First-principles data

According to rev-vdW-DF2//r2SCAN+rVV10, hydroxylated monoclinic HfO$_{2}$(001) with 7.6×10¹⁴ bridging OH/cm², after adsorbing 3.8×10¹⁴ HF/cm² (periodic surface cell, 1.05 nm² in area) has a ΔV$_{vac}$ relative to the unmodified surface, referenced to the bulk-like potential in the slab interior of 0.17 eV.